Simulation summary

* NbMo [No. 221]: AM05 V/N 16.3 A^3/atom
* Ni₂Ga₃ [No. 164]: GGA-PBEsol E_f -0.46 eV atom⁻¹